intermetallic Ta3Ir3Bi2 (P2_1/c, monoclinic) was studied in r2SCAN+rVV10, where its net magnetization equals 0.00 μB per atom.
CsNa2YBi2 (Pbcm) was studied in DFT-r2SCAN, where its net magnetization equals 0.00 μB per atom.
Fe2P3O10Cl (Pmn2_1, orthorhombic) was studied in DFT-r2SCAN, where its net magnetization equals 0.00 μB per atom.
CoGaGeO5 (P2/m, monoclinic) was studied in r2SCAN+U, where its net magnetization equals 0.00 μB per atom.
BaSrY2S5 (barium strontium yttrium sulfide) (Cmcm, orthorhombic) was studied in DFT-r2SCAN, where its net magnetization equals 0.00 μB per atom.
Ba5CAs2 (C2/m, monoclinic) was studied in DFT-r2SCAN (remark: the magnetic order is undecided), where its net magnetization equals 0.11 μB per atom.
intermetallic ZrW (R-3m, rhombohedral) was studied in DFT-r2SCAN, where its net magnetization equals 0.00 μB per atom.
Within r2SCAN+rVV10, WMoO5 (tungsten molybdenum oxide) (I-42d, tetragonal) is found to have a net magnetization of 0.00 μB per atom.